| formula | symmetry | system | method | remark | surface formation energy [J m⁻²] |
|---|---|---|---|---|---|
| AlSnS2 | R-3m | (11-20) surface, 5.2 Å film | BLYP | doubtful: it includes the strain energy of another functional's geometry | 0.3 |
| (110) K4AgCl5 surface | I4 | 13.5 Å film | r2SCAN | - | 0.2 |
| (101) BaCaPb surface | P4/nmm | 8.9 Å film | PBEsol | - | 0.8 |
| (110) alpha-zirconium monosilicide surface | - | 9.9 Å film | r2SCAN+SOC | - | 1.9 |